monoclinic Sn3V2Se10 (C2/m, #12), free-standing 2D crystal, 1 monolayer by r²SCAN+D3(BJ) => mean nearest-neighbour distance 2.580 angstrom, height difference Δz between the highest and lowest atoms 3.359 angstrom, a-axis length 3.654 angstrom, lattice constant b 32.68 angstrom